Simulation summary

formula & space group & system & functional & remark & result \\
\hline
SnPtS3Te & P3m1 & N_S defect (site 2 of 3), 1 in 12 & vdW-DF-C09 & - & DOS within ~0.4 eV of EF 0.356 states/eV per atom \\
Mn5Al8 & R3m & Zn_Al defect (next to 8 Al and 3 Mn), 1 in 16 & DFT (PBEsol) & - & DOS within ~0.4 eV of EF 0.680 states/eV per atom; spin polarisation near the Fermi level -13.06 %; net μ_spin per cell 3.731 μ_B; largest local magnetic moment (spin contribution) 1.572 μ_B \\
SrPd4Ag & F-43m & Zr substituting for Sr, 1 in 4 & r²SCAN+SOC & - & DOS within ~0.4 eV of EF 0.617 states/eV per atom \\
Ag2TcI6 & R-3 & - & rVV10 & - & DOS within ~0.4 eV of EF 0.872 states/eV per atom \\
Sr3Pd7In2 & R-3m & Na_Sr defect (20-fold site), 1 in 12 & DFT (PBEsol) & - & DOS within ~0.4 eV of EF 0.428 states/eV per atom \\
AuAgSb & F-43m & C_i^× defect, 24-atom cell & DFT (PBEsol) & - & DOS within ~0.4 eV of EF 0.363 states/eV per atom \\
VCuZn6 & P4/mmm & neutral Zn-on-V antisite, 32-atom cell & BEEF-vdW & - & DOS within ~0.4 eV of EF 0.391 states/eV per atom; spin polarisation near the Fermi level 9.11 %; net μ_spin per cell 2.655 μ_B; largest local magnetic moment (spin contribution) 1.169 μ_B \\
NaInGe & F-43m & Hg_Na defect, 1 in 8 & DFT (LDA) & - & DOS within ~0.4 eV of EF 0.203 states/eV per atom \\
L12 TaRh3 & - & Sb_Ta defect, 1 in 8 & DFT (LDA) & - & DOS within ~0.4 eV of EF 0.650 states/eV per atom \\
La2AuSb4 & P-4m2 & Sn_Sb defect (site 2 of 3), 12.5% Sn & DFT (r2SCAN) & doubtful & DOS within ~0.4 eV of EF 0.431 states/eV per atom \\
Ba2Sr3In5Sn & P-6m2 & V_Sr^× defect (14-fold site), 33-atom cell & DFT (r2SCAN) & - & DOS within ~0.4 eV of EF 0.403 states/eV per atom \\
GaAl2N2As & P3m1 & Cd substituting for Al (site 3 of 4), 1 in 16 & DFT (LDA) & - & DOS within ~0.4 eV of EF 0.085 states/eV per atom \\
Y4CNSe2 & P2/m & B substituting for N, 1 in 4 & hybrid DFT (HSE06) & - & DOS within ~0.4 eV of EF 0.150 states/eV per atom \\
Pt12InSn3 & P4/mmm & Pd_Pt defect (site 1 of 5), 1 in 24 & DFT (r2SCAN) & - & DOS within ~0.4 eV of EF 0.417 states/eV per atom \\
AlB2-type TiB2 & P6/mmm & Se substituting for B, 1 in 16 & DFT (LDA) & - & DOS within ~0.4 eV of EF 0.297 states/eV per atom \\
ZrNb2MoS8 & Pmm2 & - & HSE06+D3(BJ) & - & DOS within ~0.4 eV of EF 0.218 states/eV per atom; spin polarisation near the Fermi level 32.53 %; largest local magnetic moment (spin contribution) 0.443 μ_B \\
BaNb7O9 & P4/mmm & Zr_Nb defect (site 3 of 3), 1 in 14 & DFT (PBEsol) & - & DOS within ~0.4 eV of EF 0.271 states/eV per atom \\
Ca2Au3Zn6 & P31m & Ca_Zn^× defect (8-fold site), 33-atom cell & HISS & - & DOS within ~0.4 eV of EF 0.329 states/eV per atom \\
PtPdSi2 & P21/m & under -2% of biaxial strain in the (100) plane (on the ordered crystal's own axes) & DFT (PBEsol) & - & DOS within ~0.4 eV of EF 0.246 states/eV per atom \\
Mn3Si & Fm-3m & Be_Mn defect (next to 8 Mn), 1 in 24 & DFT (r2SCAN) & doubtful: the cells may be in different spin or electronic states, so their differences needn't come from the stated change & DOS within ~0.4 eV of EF 0.612 states/eV per atom; spin polarisation near the Fermi level -7.74 %; net μ_spin per cell 25.03 μ_B; largest local magnetic moment (spin contribution) 2.637 μ_B \\
Ti2MoAl5 & P4/mmm & neutral Mo-on-Ti antisite (site 2 of 2), 32-atom cell & DFT (LDA) & - & DOS within ~0.4 eV of EF 0.701 states/eV per atom \\
Pt3Cu2 & P-3m1 & Zn_Cu defect, 1 in 14 & r²SCAN+SOC & - & DOS within ~0.4 eV of EF 0.695 states/eV per atom \\
FeRh2S4 & I41/amd & Br_S defect, 1 in 16 & WC & - & DOS within ~0.4 eV of EF 0.543 states/eV per atom; largest local magnetic moment (spin contribution) 1.652 μ_B \\
La2Ni4GeSb3 & P-4m2 & Bi_Sb defect (4-fold site), 1 in 12 & rev-vdW-DF2 & - & DOS within ~0.4 eV of EF 0.554 states/eV per atom \\
Rh2Ga5 & P-1 & Rh_Ga^× defect (12-fold site), 28-atom cell & DFT (r2SCAN) & - & DOS within ~0.4 eV of EF 0.257 states/eV per atom \\
Mn2Fe9Co & P-6m2 & - & DFT (r2SCAN) & not the ground state & DOS within ~0.4 eV of EF 0.965 states/eV per atom; spin polarisation near the Fermi level -69.89 %; largest local magnetic moment (spin contribution) 3.611 μ_B \\
SrAg3Ga9 & P-1 & V_Ga^× defect (5-fold site), 26-atom cell & DFT (r2SCAN) & doubtful: a label or description may not fit the structure that was computed & DOS within ~0.4 eV of EF 0.316 states/eV per atom \\
Cu2ZnO4 & R3m & V_O^× defect (site 1 of 4), 28-atom cell & hybrid DFT (HSE06) & - & DOS within ~0.4 eV of EF 0.250 states/eV per atom \\
Cs2ZnF5 & P4/mmm & V_F^× defect (6-fold site), 32-atom cell & hybrid DFT (HSE06) & - & DOS within ~0.4 eV of EF 0.371 states/eV per atom \\
Sr3Mg2 & P4/mbm & Ba_Sr defect (4-fold site), 1 in 18 & AM05 & - & DOS within ~0.4 eV of EF 1.054 states/eV per atom \\
Mg6VFeO8 & P4/mmm & neutral O vacancy (next to 2 Fe and 4 Mg), 32-atom cell & DFT (r2SCAN) & - & DOS within ~0.4 eV of EF 0.194 states/eV per atom; spin polarisation near the Fermi level 34.17 %; net μ_spin per cell 12.63 μ_B; largest local magnetic moment (spin contribution) 3.281 μ_B \\
Ti3Zn3N & Fd-3m & - & GAM & - & DOS within ~0.4 eV of EF 0.728 states/eV per atom \\